transition-state theory on optB88-vdW//r2SCAN+rVV10 gives the reaction C5H14NSi* → CH2* + C4H12NSi* at a full inhibitor layer of (dimethylamino)trimethylsilane (bound by SiMe3(NMe2) → SiC5H14N* + ½ H2; 0.9 per nm²) on clean (010) surface of orthorhombic NiSi (Pnma, b < a and b < c) (1.13 nm² periodic slab model) (remark: r2SCAN+rVV10 missed its lab check on layers' densities and losses; the slab has a lower form; with estimated vibrations) a Arrhenius activation energy of the forward reaction (250 °C) of 1.83 eV, a log10 of the rate constant of the forward reaction in s⁻¹ (250 °C) of -4.3 and a log10 of the forward rate per site in s⁻¹, ignoring the reverse reaction (250 °C) of -4.3.
transition-state theory on r2SCAN+rVV10 gives the reaction [C4H11O3Si]* + HfCl4 → Cl* + [C4H11O3Si]HfCl3* at a full inhibitor layer of butyltrihydroxysilane (bound by Si(nBu)(OH)3 → SiC4H11O3* + ½ H2; 5.1 per nm²), less one molecule per cell, on clean Ru(0001) surface (1.57 nm² supercell, gas pressure 10 Pa) (remark: not checked against measurements; a higher saddle may lie on the way; from a constrained structure, not a true saddle; the product can fall back, so it assumes a further step that takes 1 s; the reference layer relaxed to a lower form; the top may be a constrained point on the way into the layer; with estimated vibrations) a log10 of the net rate per site in s⁻¹, ignoring competing reactions (150 °C) of -4.1, a log10 of the net rate per site in s⁻¹, ignoring competing reactions (250 °C) of -5.7 and a log10 of the net rate per site in s⁻¹, ignoring competing reactions (350 °C) of -6.9.
transition-state theory on optB88-vdW//r2SCAN+rVV10 predicts that HfCl4 adsorbed on a full inhibitor layer of pinacolborane (bound by HBpin + H* → BC6H12O2* + H2; 3.3 per nm²) on amorphous HfO2 with 6.7 OH per nm² (1.19 nm² cell) (remark: not checked against measurements; one patch of a glass that a learned potential made; with estimated vibrations) has a log10 of the rate constant of molecular desorption in s⁻¹ (150 °C) of 10.8, a log10 of the rate constant of molecular desorption in s⁻¹ (250 °C) of 11.9 and a log10 of the rate constant of molecular desorption in s⁻¹ (350 °C) of 12.6.
rev-vdW-DF2//r2SCAN+rVV10 predicts that the reaction Ru(EtCp)* + H2 → RuH* + EtCpH on TiN(111), with a full layer of O in the places of the next N, and H on one O in three, carrying the product of O-H* + Ru(EtCp)(NC4H4) → O-Ru(EtCp)* + pyrrole (0.93 nm² periodic slab model) (remark: not checked against measurements; the precursor's own reaction is doubtful) has a reaction energy (from the separated reactants to the separated products) of 2.65 eV.
transition-state theory on r2SCAN+rVV10 gives the reaction [C5H4N]H* + Ru(EtCp)2 → [C5H4N]Ru(EtCp)* + EtCpH (Ru(EtCp)2 = bis(ethylcyclopentadienyl)ruthenium) at a full inhibitor layer of pyridine (bound by pyridine → C5H4N* + H*; 2.0 per nm²), less one molecule per cell, on amorphous MoO3 with an OH density of 4.1 nm⁻², as a model of native Mo oxide (1.46 nm² supercell, gas pressure 10 Pa) (remark: not checked against measurements; a structure isn't fully relaxed; from a constrained structure, not a true saddle; one patch of a glass that a learned potential made; the separated products may be too high; with estimated vibrations) a log10 of the net rate per site in s⁻¹, ignoring competing reactions (150 °C) of -27.3, a log10 of the net rate per site in s⁻¹, ignoring competing reactions (250 °C) of -22.3 and a log10 of the net rate per site in s⁻¹, ignoring competing reactions (350 °C) of -18.9.
r2SCAN+rVV10 predicts that the reaction [C6H5N]H* + LaCp3 → [C6H5N]La(C5H5)2* + CpH (LaCp3 = tris(cyclopentadienyl)lanthanum) at a full inhibitor layer of aniline (bound by aniline → C6H6N* + ½ H2; 2.7 per nm²) on bare W(110) (1.48 nm² cell) (remark: not checked against measurements) has a transition-state energy (relative to the separated reactants) of 0.41 eV, an activation barrier (from the adsorbed state) of 1.64 eV, a reaction energy (from the separated reactants to the adsorbed products) of -0.17 eV and a reaction energy (from the separated reactants to the separated products) of 0.57 eV.
transition-state theory on optB88-vdW//r2SCAN+rVV10 gives the reaction C6H9* + H2 → BuCCH + H* at a full inhibitor layer of 1-hexyne (bound by BuCCH → C6H9* + ½ H2; 6.1 per nm²) on bare Cu(111) (1.48 nm² cell, gas at 10 Pa) (remark: r2SCAN+rVV10 missed its lab check on layers' densities and losses) a Arrhenius activation energy of desorption of the gaseous product (250 °C) of 1.53 eV and a log10 of the rate constant of desorption of the gaseous product in s⁻¹ (250 °C) of 5.2.
transition-state theory on ωB97M-V//r2SCAN+rVV10 gives the reaction [C2H3O2]* + RuCpEt(CO)2 → [C2H3O2]Ru(C5H5)Et(CO)* + CO (RuCpEt(CO)2 = dicarbonyl(cyclopentadienyl)(ethyl)ruthenium) at a full inhibitor layer of acetic acid (bound by AcOH + OH* → C2H3O2* + H2O; 3.4 per nm²), less one molecule per cell, on amorphous SiO2 with 4.1 OH per nm² (1.45 nm² cell, gas at 10 Pa) (remark: not checked against measurements; an unconfirmed saddle; one patch of a glass that a learned potential made; the slab has a lower form; with estimated vibrations) a log10 of the rate constant of the reaction from the adsorbed state in s⁻¹ (250 °C) of -12.2.
transition-state theory on HSE06-D3(BJ)//r2SCAN+rVV10 predicts that the reaction RuEt(CO)2* + H2 → RuH(CO)2* + C2H6 on hydroxylated monoclinic ZrO2(-111), with 4.5 bridging OH per nm², carrying the product of O-H* + RuCpEt(CO)2 → O-RuEt(CO)2* + CpH (1.33 nm² supercell, gas pressure 10 Pa) (remark: not checked against measurements; a higher saddle may lie on the way; the reference surface relaxed to a lower form) has a log10 of the net rate per site in s⁻¹, ignoring competing reactions (150 °C) of -3.9, a log10 of the net rate per site in s⁻¹, ignoring competing reactions (250 °C) of -2.7, a log10 of the net rate per site in s⁻¹, ignoring competing reactions (350 °C) of -2.0 and a log10 of the net rate per site in s⁻¹, ignoring competing reactions (450 °C) of -1.4.
transition-state theory on rev-vdW-DF2//r2SCAN+rVV10 gives tetrakis(dimethylamido)hafnium adsorbed on a full inhibitor layer of benzoic acid (bound by PhCOOH + NH2* → C7H5O2* + NH3; 4.3 per nm²) on a-Si3N4 with an areal density of 4.3 per nm² for NH2 and 4.3 per nm² for NH (1.16 nm² periodic slab model) (remark: not checked against measurements; one patch of a glass that a learned potential made; the slab has a lower form; with estimated vibrations) a log10 of the rate constant of molecular desorption in s⁻¹ (150 °C) of 12.5.
RPBE//r2SCAN+rVV10 predicts that the reaction MoO2Br2 → MoO2Br* + Br* on bare cubic TaN(100), distorted (1.54 nm² periodic slab model) (remark: r2SCAN+rVV10 missed its lab check on barriers; a structure isn't fully relaxed; its electronic state is in doubt; other bonds change too; the ideal slab's distortion is peculiar to this cell) has an activation barrier (from the adsorbed state) of 0.35 eV and a transition-state energy (relative to the separated reactants) of -3.63 eV.
transition-state theory on optB88-vdW//r2SCAN+rVV10 gives the reaction MoF6 → MoF4* + F* + F* at a full inhibitor layer of aniline (bound by aniline → C6H6N* + ½ H2; 2.6 per nm²), less one molecule per cell, on clean Mo(110) surface (1.54 nm² supercell, gas pressure 10 Pa) (remark: not checked against measurements; from a constrained structure, not a true saddle; with estimated vibrations) a log10 of the reverse rate constant in s⁻¹ (400 °C) of 13.0 and a log10 of the reaction probability per collision (400 °C) of 0.0.
r2SCAN+rVV10 gives MoCl5 adsorbed on a full inhibitor layer of trimethoxy(propyl)silane (bound by Si(nPr)(OMe)3 + H* → SiC5H13O2* + CH4O; 2.0 per nm²), less one molecule per cell, on a-WO3 with 4.1 OH/nm² (W native oxide model) (1.46 nm² periodic slab model) (remark: not checked against measurements; one patch of a glass that a learned potential made) a molecular adsorption energy (negative if bound) of -0.95 eV.
rev-vdW-DF2//r2SCAN+rVV10 gives bis(ethylcyclopentadienyl)ruthenium adsorbed on a full inhibitor layer of pyridine (bound by pyridine → pyridine*; 1.9 per nm²) on Ru(0001) surface covered by disordered RuO2 with 3.8 OH/nm² (Ru native-oxide model) (1.57 nm² periodic slab model) (remark: not checked against measurements; its electronic state is in doubt; one patch of a glass that a learned potential made; the reference layer relaxed to a lower form) a molecular adsorption energy (negative if bound) of -0.95 eV.
transition-state theory on HSE06-D3(BJ)//r2SCAN+rVV10 predicts that the reaction C4H7O2* + H2 → nPrCOOH + H* at a full inhibitor layer of butanoic acid (bound by nPrCOOH + OH* → C4H7O2* + H2O; 4.5 per nm²) on amorphous Al2O3 with 7.2×10¹⁴ OH/cm² (1.11 nm² supercell, gas pressure 10 Pa) (remark: r2SCAN+rVV10 missed its lab check on layers' densities and losses; one patch of a glass that a learned potential made; the reference surface relaxed to a lower form; the slab has a lower form) has a Arrhenius activation energy of desorption of the gaseous product (250 °C) of 0.67 eV and a log10 of the rate constant of desorption of the gaseous product in s⁻¹ (250 °C) of 10.7.
transition-state theory on r2SCAN+rVV10 gives the reaction MoF6 → MoF5* + F* (opening one of the surface's Si-Ge bonds) on Si0.5Ge0.5(100)-(2×1), with one H on each dimer atom (1.22 nm² cell, gas at 10 Pa) (remark: this method missed its lab check on sticking probabilities; a spin crossing wasn't calculated; an electron probably moves on adsorption; from a constrained structure, not a true saddle; its electronic state is in doubt; one random arrangement of the alloy; the path was followed in a higher electronic state; the product can fall back, so it assumes a further step that takes 1 s; with estimated vibrations) a log10 of the net rate per site in s⁻¹, ignoring competing reactions (150 °C) of -6.9, a log10 of the net rate per site in s⁻¹, ignoring competing reactions (250 °C) of -8.1, a log10 of the net rate per site in s⁻¹, ignoring competing reactions (350 °C) of -8.8 and a log10 of the net rate per site in s⁻¹, ignoring competing reactions (450 °C) of -9.4.